Calculated properties

r²SCAN run on NiVO2 (P21/m) finished: elastic shear modulus = 63 GPa, Young modulus = 168 GPa
r²SCAN run on monoclinic Sr2TmTaO6 (P2_1/c) finished: elastic shear modulus = 86 GPa, Young modulus = 218 GPa
GGA-PBEsol run on cubic Hf2TiTc (Fm-3m) finished: elastic shear modulus = 45 GPa, Young modulus = 123 GPa
r²SCAN run on monoclinic AlRhO3 (C2/m) finished: elastic shear modulus = 79 GPa, Young modulus = 210 GPa